Relaxed structures from a DFT study of these cases:
- the reaction Al(OCH3)3* + 3 H* (on O) → Al vacancy holding 3 H + Al(OCH3)3(g) at a top Al atom (originally bonded to 3 O) on bare α-Al2O3(0001)
- the reaction Al(OCH3)2* + CH3OH(g) → Al(OCH3)3* + H* (on O) at a top Al atom (originally bonded to 3 O) on bare α-Al2O3(0001)
- the reaction Al* + 3 CH3OH(g) → Al vacancy holding 3 H + Al(OCH3)3(g) at a top Al atom (originally bonded to 3 O) on bare α-Al2O3(0001)
- a top Al atom (originally bonded to 3 O) carrying 3 OCH3 (the surface has 3 H on its O atoms) on bare α-Al2O3(0001)
- a top Al atom (originally bonded to 3 O) carrying 2 OCH3 (the surface has 2 H on its O atoms) on bare α-Al2O3(0001)
- gaseous Al(OCH3)3
- the etch reaction 1/2 Al2O3(s) + 3 CH3OH(g) → Al(OCH3)3(g) + 1.5 H2O(g) of bulk Al2O3 (R-3c)

They can include metastable forms and reference structures, such as a clean host or a free molecule. Learned potentials proposed many of the starting structures, and made any amorphous part.

A slab (Al56C3H12O87), relaxed in r2SCAN+rVV10 with the first 35 atoms held:
158
Lattice="12.5758 0 0 -6.2879 10.891 0 0 0 27.5" pbc="T T F"
Al 0.001 0 6
Al 8.085 1.556 6
Al 3.594 3.112 6
Al -0.897 4.668 6
Al 7.187 6.224 6
Al 2.696 7.78 6
Al -1.796 9.335 6
O 11.002 0.59 6.137
O 1.299 1.069 6.137
O 3.871 1.453 6.137
O 6.511 2.146 6.137
O 9.383 2.625 6.137
O -0.621 3.009 6.137
O 2.019 3.702 6.137
O 4.892 4.181 6.137
O 7.464 4.565 6.137
O -2.472 5.258 6.137
O 0.401 5.737 6.137
O 2.972 6.121 6.137
O 5.612 6.814 6.137
O -4.091 7.293 6.137
O -1.519 7.677 6.137
O 1.121 8.369 6.137
O 3.994 8.848 6.137
O 6.565 9.233 6.137
O -3.37 9.925 6.137
O -0.498 10.404 6.137
O 2.074 10.789 6.137
Al 5.391 1.038 7.002
Al 0.899 2.594 7.002
Al 8.984 4.149 7.002
Al 4.492 5.705 7.002
Al 0.001 7.261 7.002
Al -4.491 8.817 7.002
Al 3.594 10.373 7.002
Al 2.694 0.519 7.282
Al 10.78 2.076 7.288
Al 6.293 3.632 7.286
Al 1.796 5.187 7.274
Al -2.696 6.74 7.284
Al 5.391 8.298 7.283
Al 0.9 9.853 7.284
O 4.277 0.052 8.3
O 6.794 0.56 8.294
O 9.599 0.93 8.289
O -0.218 1.615 8.285
O 2.305 2.104 8.272
O 5.105 2.481 8.279
O 7.861 3.171 8.3
O 10.374 3.667 8.277
O 0.607 4.041 8.268
O 3.382 4.73 8.267
O 5.893 5.224 8.282
O 8.686 5.605 8.294
O -1.118 6.296 8.263
O 1.403 6.794 8.267
O 4.212 7.164 8.269
O 6.975 7.84 8.277
O -3.091 8.346 8.277
O -0.284 8.727 8.289
O 2.486 9.405 8.276
O 5.009 9.898 8.3
O -4.78 10.263 8.281
Al 3.595 3.109 9.148
Al -0.914 4.67 9.144
Al 2.702 7.792 9.148
Al 0.013 0.005 9.202
Al 8.097 1.553 9.192
Al 7.179 6.224 9.194
Al -1.801 9.326 9.202
Al -4.491 8.808 9.53
Al 5.396 1.028 9.567
Al 0.874 2.574 9.598
Al 8.969 4.149 9.64
Al 4.516 5.707 9.591
Al -0.001 7.288 9.59
Al 3.609 10.379 9.593
O 2.205 3.584 10.405
O -2.29 5.163 10.445
O 0.21 5.639 10.401
O 2.976 6.338 10.405
O 8.389 0.091 10.501
O 11.188 0.482 10.513
O 1.106 0.959 10.458
O 3.899 1.641 10.492
O 6.657 2.023 10.516
O 9.183 2.519 10.494
O -0.616 3.239 10.479
O 4.683 4.081 10.472
O 7.45 4.791 10.504
O 5.8 6.696 10.46
O 8.307 7.23 10.501
O -1.51 7.908 10.451
O 1.316 8.249 10.48
O 3.822 8.756 10.476
O 6.628 9.402 10.532
O -3.243 9.78 10.522
O -0.679 10.321 10.531
Al 1.789 5.185 11.181
Al -2.662 6.735 11.436
Al 2.673 0.529 11.507
Al 10.789 2.11 11.518
Al 6.253 3.668 11.48
Al 5.394 8.264 11.501
Al 0.913 9.817 11.523
Al 3.574 3.111 11.729
Al -0.92 4.698 11.718
Al 2.714 7.762 11.72
Al 0.005 0.063 11.815
Al 8.117 1.567 11.777
Al 7.148 6.168 11.805
Al -1.765 9.287 11.825
Al -4.504 8.823 12.308
Al 5.395 1.032 12.507
O 6.984 0.444 12.634
O 2.437 2.033 12.57
O 5.089 2.705 12.627
O 7.686 3.121 12.592
O -1.999 3.59 12.631
O 0.667 4.306 12.571
O 3.12 4.663 12.576
O 8.734 5.758 12.598
O -1.269 6.223 12.562
O 1.59 6.598 12.576
O 4.213 7.321 12.575
O 6.798 7.723 12.621
O -2.937 8.191 12.612
O 2.314 9.26 12.645
O 5.176 9.787 12.629
O -4.766 10.483 12.623
O -2.192 10.846 12.619
O 9.623 1.144 12.65
O -0.352 1.61 12.663
H 9.677 3.941 12.726
O 5.977 5.118 12.684
O -0.242 8.834 12.668
Al 3.596 10.366 12.718
Al 0.012 7.201 13.149
Al 0.938 2.638 13.15
Al 4.433 5.724 13.156
H 7.434 3.166 13.515
H 8.888 6.146 13.463
Al 1.791 5.185 13.852
O 1.457 3.522 14.702
O 3.403 5.732 14.708
O 0.505 6.295 14.702
H -1.144 5.107 15.146
H 3.108 2.37 15.216
H 3.512 7.747 15.201
C -0.457 5.798 15.641
C 2.291 2.914 15.695
C 3.492 6.77 15.69
H -1.018 6.634 16.061
H 1.695 2.222 16.293
H 2.705 3.685 16.346
H 4.404 6.638 16.275
H 0.058 5.275 16.448
H 2.628 6.721 16.354
